{"compound": "HfO8Ti3", "space_group": "P2/c, No. 13", "method": "hybrid DFT (HSE06)", "V/N [A^3/atom]": 10.7}
{"compound": "Cu2NaPSe4", "space_group": "I-42m, No. 121", "method": "DFT (r2SCAN)", "V/N [A^3/atom]": 22.4}